Computed values

orthorhombic AcBr2I [Cmcm], neutral bromine antisite on the iodine site, 24-atom cell, from the pure elements | LDA (remark: doubtful: it includes the strain energy of another functional's geometry) | E_form: -0.32 eV
In4AlPSb4 [Imm2], (100) surface, 4.4 Å film | HISS | theoretical direct band gap: 2.033 eV
tetragonal InGaAs2 [P-4m2], neutral missing gallium atom, 32-atom cell, from the pure elements | r²SCAN | E_form: 3.62 eV
orthorhombic Ti7RhAl4C4 [Aem2], far pair | HSE06 | electronic density of states near the Fermi level (within about 0.4 eV): 0.387 states/eV per atom
rhombohedral AlB3N4 [R3m], (11-20) surface plane, 6.7 Å film | HSE12 | ionization potential: 6.38 eV
monoclinic Au3Zn2Cu6 [C2/m] | BLYP | electronic density of states near the Fermi level (within about 0.4 eV): 0.263 states/eV per atom
orthorhombic Cd4HgSSe4 [Imm2], neutral native selenium interstitial, 30-atom cell, from the pure elements | PBEsol | E_form: 1.42 eV
trigonal Ti3Ta3C4Si2 [P-3m1], neutral native carbon interstitial, 48-atom cell | r²SCAN | electronic density of states near the Fermi level (within about 0.4 eV): 0.309 states/eV per atom
orthorhombic Nb5Al [Cmmm], (010) surface plane, 6.8 Å film | r²SCAN | work function: 4.81 eV
trigonal Na2Nb2Se3S [P3m1], (11-20) surface plane, 5.2 Å film | r²SCAN | surface energy σ: 0.89 J m⁻²
monoclinic Y4N2Te3 [C2/m] | r²SCAN | CBM effective mass: 0.56 m_0
tetragonal FrLiPo [P4/nmm], neutral copper at an interstitial site, 24-atom cell | MS-PBEl | total spin moment per cell: 0.927 Bohr magnetons | maximum site-projected spin moment: 0.225 Bohr magnetons